Crystal; Space group; Case; Theory; Remark; γ_surf [J m-2]
TiP-type hafnium monophosphide; -; (20-23) surface; r2SCAN; -; 1.74
Cu2GaY3; #63; (113) surface; r2SCAN; -; 1.10
Co2Ge (dicobalt germanide); #62; (001) surface; r2SCAN; -; 1.52
Li3MgZn; #63; (001) surface; r2SCAN; -; 0.62
Ca2GaZn7; #115; (111) surface; r2SCAN; -; 0.99
Ag3RbTe2; #12; (110) surface; r2SCAN+rVV10; -; 0.44
InO2Sc3; #59; (101) surface; r2SCAN; -; 0.98
Er2Ga5Pd3; #36; (021) surface; r2SCAN; -; 1.32
ordered Mg0.75Hg0.25S; #31; (230) surface; r2SCAN; -; 0.50
Pd2Se3; #60; (211) surface; r2SCAN+rVV10; perhaps lowered by a distortion; 0.74
C-type aluminium metaphosphate; #9; (11-1) surface; r2SCAN; -; 1.19
La2GdO3; P-3m1; (10-13) surface; r2SCAN; -; 1.01